Simulation summary

With ωB97M-V/SMD//B3LYP-D4 with 12 explicit outer waters, we obtain for [NbO(H3SiO4)(OH)2(H2O)2](aq) (octahedral, singlet, ligand bound by 1 O, protonated at O ×3; ligand, in any protonation state: silicate) a net IAO charge on the outer-sphere waters of 0.27 e.

With transition-state theory on r2SCAN+rVV10, we obtain for bis(acetylacetonato)dioxomolybdenum adsorbed on amorphous Ta2O5 with 4.7 OH per nm² (1.27 nm² cell) (remark: not checked against measurements; one patch of a glass that a learned potential made; the slab has a lower form) an activation energy of non-dissociative desorption at 250 °C (Arrhenius) of 1.85 eV, a log10 of the pre-exponential for desorption of the adsorbed molecule without reaction, in s⁻¹, at 250 °C of 21.6, a log10 of the first-order rate constant for molecular desorption in s⁻¹ at 150 °C of -0.4, a log10 of the first-order rate constant for molecular desorption in s⁻¹ at 250 °C of 3.8, a log10 of the first-order rate constant for molecular desorption in s⁻¹ at 350 °C of 6.7 and a log10 of the first-order rate constant for molecular desorption in s⁻¹ at 450 °C of 8.7.

Calculations on the gas-phase reaction GaCl2(NMe2) → GaHCl2 + MeN=CH2 with PBE0-D3(BJ) (remark: not checked against measurements) yield a reaction enthalpy ΔHr at T = 298 K of 139.6 kJ/mol and an entropy of reaction at 298 K and 1 bar of 168 J/(mol K).

Calculations on the loss of one H atom from adsorbed SiH2Cl2 to the Co/Si-terminated CoSi(100) surface, leaving SiHCl2* and H* with r2SCAN+rVV10//rev-vdW-DF2 (remark: not checked against measurements; the slab's lower magnetic state isn't used) yield a reaction energy for separately adsorbed reactants and products of -0.15 eV.

Calculations on the etch step *IrO + *O → IrO2(g) (the Ir is an adatom, and takes O from the terrace) on Ir(111) with 1.0 O/nm² on the terrace (1.02 nm² cell) with transition-state theory on RPBE//r2SCAN+rVV10 (remark: not checked against measurements; a higher saddle may lie on the way; the products lie above the transition state) yield a base-10 logarithm of the rate constant over the barrier, in s⁻¹, at 25 °C of -2.6, a base-10 logarithm of the rate constant over the barrier, in s⁻¹, at 250 °C of 4.1 and a base-10 logarithm of the rate constant over the barrier, in s⁻¹, at 600 °C of 7.6.

With TASK on r2SCAN geometries, we obtain for InGaZnO4 (space group R3m) doped with 3.1×10²¹ cm⁻³ Sb on 25% of the Ga sites (crystal with Ga and Zn in separate layers, periodic array of neutral dopants, at the undoped r2SCAN lattice, no spin-orbit coupling) (remark: not checked against measurements) a shift of the valence band maximum on doping, referenced to the host atomic cores of 0.030 eV, a Bloch character retained by the valence band edge of 86 % and a proportion of the VBM wavefunction residing on Sb of 0.3 %.

With r2SCAN, we obtain for delta-Ni5Ga3 (with the a axis shorter than b) (remark: not checked against measurements) a ballistic conductance per unit area across the (111) plane of 0.582 ×10¹⁵ S/m² and a direction-averaged specific Sharvin conductance of 0.577 ×10¹⁵ S/m².

Calculations on the cleavage of the Si-N bond in Si(OH)3-N(SiH3)2 (Si3N4 cluster model) by aqueous HF in the presence of HCl (3 further explicit waters, etchant at 1 mol/L, its parts already together, associative path) with r2SCAN-D4/SMD//B3LYP-D4 (remark: this method missed its lab check) yield a complexation free energy at 25 °C (reactant complex minus separated reactants) of 12.8 kJ/mol, a Gibbs free energy of the first transition state (Si-F bond formation and H transfer) relative to the separated reactants at 25 °C of 53.5 kJ/mol, a Gibbs energy of the addition intermediate at 25 °C measured from the isolated reactants of 2.0 kJ/mol, a ΔG of TS2 vs. separated reactants (Si–N cleavage, 25 °C) of 3.5 kJ/mol and a Gibbs energy ΔG of the post-reactive complex relative to the reactants at infinite separation (25 °C) of -42.5 kJ/mol.

With r2SCAN+rVV10//rev-vdW-DF2, we obtain for Al(CH3)3F* → Al(CH3)3* + F* on W(110) (remark: this method puts whole depositions too far uphill; a pose with a barely broken bond is lower) a reaction energy for separately adsorbed reactants and products of -0.26 eV.

With harmonic transition-state theory on r2SCAN+rVV10//rev-vdW-DF2, we obtain for I atom transfer from adsorbed SiCl2I to the Si-terminated TaSi2(10-12) surface, leaving SiCl2* (remark: the same calculation in rev-vdW-DF2 missed its lab check on barriers) a log₁₀ of the forward rate constant kf (s⁻¹) at 200 °C of 11.8, a log₁₀ of the forward rate constant kf (s⁻¹) at 300 °C of 11.9 and a log₁₀ of the forward rate constant kf (s⁻¹) at 400 °C of 12.0.

Calculations on the gas-phase reaction TaF4(NCO) → TaF4 + NCO with ωB97M(2)//PBE0-D3(BJ) (remark: not checked against measurements) yield a DH_298 (bond dissociation enthalpy) of 443.2 kJ/mol.

With ωB97M(2)//PBE0-D3(BJ), we obtain for the gas-phase reaction InI3 + H2O → InI2(OH) + HI (remark: not checked against measurements) a reaction enthalpy ΔHr at T = 298 K of 111.6 kJ/mol.

With LC-ωPBE-D3(BJ)/SMD//B3LYP-D4, we obtain for the aqueous cleavage of the Si-O bond of Si(CH3)3-OSi(OH)3 (a cluster model of a silylated oxide or low-k film) by water (helped by ethylenediamine) (3 further explicit waters, etchant at 1 mol/L, associative path) (remark: this method missed its lab check; the change with temperature is unreliable) a log10 of the Eyring rate constant per bond (s⁻¹) at 80 °C and 1 M etchant of -1.7.

With PBEsol on HSE06 geometries, we obtain for a H interstitial defect paired with C on the N site in β-Si3N4 (charge -1, spin 1/2, on the N site with 3 Si at a mean 1.74 Å, about Cs symmetry, nucleus: Si with 4 N at 1.71 to 1.73 Å, 3.11 Å from the atom with the most spin, mean of 2 alike) (remark: this charge is never the stable one) a spin-up minus spin-down electron count in the atom's Voronoi cell of 0.026 electrons.

With PBEsol ΔSCF on r2SCAN+rVV10 geometries, we obtain for a C atom (bonded to 2 H and 2 C; one of 2 alike) of intact adsorbed BuOH on amorphous Al2O3 bearing 7.2 OH groups per square nanometer (coverage 0.90 per nm²) (remark: not checked against measurements; one small patch, and a learned potential made the glass; the surface is metastable, as it has a lower form) a core-level C 1s binding-energy shift (relative to C bonded to 2 H and 2 C in gaseous BuOH, 1.52 and 1.52 Å from its heavy neighbours) of -0.11 eV.

With r2SCAN on r2SCAN+rVV10 geometries, we obtain for the reaction Si-O + H2O → Si-OH + H-O of one molecule with one Si-O bond in La2Si2O7 in non-crystalline form (at the bond with the lowest transition state found) (remark: barely checked against measurements; a learned potential made the glass; probably about 0.2 eV too low, to judge by coupled cluster on molecules; the search is unsure in glasses with a metal; the attacked bond doesn't fully break; includes the molecule's move from another atom, where it may react more easily) an ETS − E(lowest state of the molecule beside the bond) of 0.50 eV.